How well do first-principles methods describe Cr2As (P4/nmm)?

Lattice constant c: experiment: 6.353 Å (tetragonal) | calculated: DFT (LDA) 6.186 Å